[ωB97M-V//r2SCAN+rVV10] bulk BaF2 (Fm-3m), etch reaction BaF2(s) + pyridine(g) → BaF2(py)(g) (py = pyridine) (remark: only r2SCAN+rVV10 has a lab check's verdict): ΔE_overall per atom removed = 3.39 eV
[ωB97M-V//r2SCAN+rVV10] a-AlF₃, reaction Al* + 3 F* + CO(g) → Al vacancy + AlF3(CO)(g) at a top Al atom (originally bonded to 5 F), simulation cell with a 1.39 nm² cross-section parallel to the surface (remark: not checked against measurements; one site of one small amorphous model): ΔE_overall per atom removed = 3.58 eV
[ωB97M-V//r2SCAN+rVV10] HfF₄(-111) surface, reaction Hf* + 4 F* + SiH4(g) → Hf vacancy + HfHF3(g) + SiH3F(g) at a top Hf atom (originally bonded to 6 F), simulation cell with a 1.78 nm² cross-section parallel to the surface (remark: r2SCAN+rVV10 missed its lab check on which materials etch): ΔE_overall per atom removed = 3.85 eV
[ωB97M-V//r2SCAN+rVV10] a-HfOF₂, reaction Hf* + 4 F* + 4 SiH4(g) → Hf vacancy + HfH4(g) + 4 SiH3F(g) at a top Hf atom (originally bonded to 6 F), simulation cell with a 1.39 nm² cross-section parallel to the surface (remark: r2SCAN+rVV10 missed its lab check on which materials etch; one site of one small amorphous model): ΔE_overall per atom removed = 7.66 eV
[ωB97M-V//r2SCAN+rVV10] HfF4(-111), reaction Hf* + 4 F* + 3 SiCl4(g) → Hf vacancy + HfFCl3(g) + 3 SiFCl3(g) at a top Hf atom (originally bonded to 6 F), 1.78 nm² cell (remark: r2SCAN+rVV10 missed its lab check on which materials etch): ΔE_overall per atom removed = 1.94 eV
[rev-vdW-DF2//r2SCAN+rVV10] bare Cu2O(111), reaction Cu* + HCl(g) + NH3(g) → Cu vacancy holding 1 H + CuCl(NH3)(g) at a top Cu atom (originally bonded to 1 O), 1.24 nm² cell (remark: not checked against measurements; its electronic state is in doubt): ΔE_overall per atom removed = -0.55 eV
[RPBE//r2SCAN+rVV10] fluorinated m-HfO₂(-111) with 18.3 F/nm², reaction Hf* + 4 F* + 4 H2O(g) → Hf vacancy + Hf(OH)4(g) + 4 HF(g) at a top Hf atom (originally bonded to 6 F; already out on the surface, 6.3 Å from its lattice site), 1.31 nm² supercell with the surface rebuilt (remark: r2SCAN+rVV10 missed its lab check on which materials etch; the surface has many rebuilt forms, and lower ones may exist; the surface is metastable, as it has a lower form): ΔE_overall per atom removed = 3.28 eV
[ωB97M-V//r2SCAN+rVV10] SnF₄ bulk (I4/mmm), etch reaction SnF4(s) + CF3COOH(g) → SnF3(CF3COO)(g) + HF(g) (remark: only r2SCAN+rVV10 has a lab check's verdict): ΔE_overall per atom removed = 1.94 eV
[HSE06-D3(BJ)//r2SCAN+rVV10] InF₃ bulk (R-3c), etch reaction InF3(s) + 2 CH3SH(g) → InF(SCH3)2(g) + 2 HF(g) (remark: only r2SCAN+rVV10 has a lab check's verdict): ΔE_overall per atom removed = 2.30 eV
[r2SCAN+rVV10] fluorinated (111) surface of cubic bixbyite Y₂O₃, 3.1 F atoms/nm², reaction Y* + 3 F* + Si(CH3)3(OCH3)(g) → Y vacancy + YF2(OCH3)(g) + SiF(CH3)3(g) at a top Y atom (originally bonded to 3 O and 3 F), simulation cell with a 1.94 nm² cross-section parallel to the surface (remark: this method missed its lab check on which materials etch): ΔE_overall per atom removed = 8.76 eV
[ωB97M-V//r2SCAN+rVV10] ScF3(100) at its fivefold site, reaction Sc* + 3 F* + 2 NH3(g) → Sc vacancy + ScF(NH2)2(g) + 2 HF(g) at a top Sc atom (originally bonded to 5 F), 1.62 nm² cell (remark: r2SCAN+rVV10 missed its lab check on which materials etch; includes a rearrangement of the surface; the vacancy's form may be peculiar to r2SCAN+rVV10): ΔE_overall per atom removed = 8.06 eV
[HSE06-D3(BJ)//r2SCAN+rVV10] NiCl2(10-14) with one added NiCl2 unit, reaction Ni* + 2 Cl* + DME(g) → NiCl2(DME)(g) (DME = 1,2-dimethoxyethane) at the added Ni atom (originally bonded to 4 Cl), 1.44 nm² cell (remark: not checked against measurements): ΔE_overall per atom removed = 0.12 eV